At the band alignment in DD-RSH-CAM (as a correction to r2SCAN+rVV10) level, the K7AsS2 (131) surface [Cmcm, #63] (against: water) shows a margin for making hydrogen at pH 7 by DD-RSH-CAM of 3.88 eV, a margin for making oxygen at pH 7 by DD-RSH-CAM of -2.84 eV and a limiting margin for splitting neutral water by DD-RSH-CAM of -2.84 eV.